{"formula": "Ir2B (100) surface", "sg": "P2_1/m", "xc": "r2SCAN", "vacuum work function [eV]": 5.35}
{"formula": "AcCuAs2 (112) surface", "sg": "P2_1/m", "xc": "r²SCAN+rVV10", "vacuum work function [eV]": 3.67}